At the DFT (r2SCAN) level, hexagonal VC₂ [P6/mmm] (on the lattice of VB2) shows a DOS within ~0.2 eV of E_F of 0.738 states/eV per atom, a mean Fermi speed of 4.587 10⁵ m/s, a spin polarization near the Fermi level of 46.72 % and a largest local magnetic moment (spin contribution) of 0.974 μ_B.
At the DFT (PBE) level, tetragonal TaRuGe [P4/nmm] shows a DOS within ~0.2 eV of E_F of 0.635 states/eV per atom.